DFT results

Formula  Symmetry  System  Method  Remark  Surface energy [J m-2]
(110)-oriented tetragonal Ir8Ni surface  I4/mmm  11.4 Å thin film  N12  -  3.07
Mg6MnGa2  P-62m  (10-10) surface, 20.8 Å film  DFT (LDA)  not the ground state; doubtful: it includes the strain energy of another functional's geometry  0.88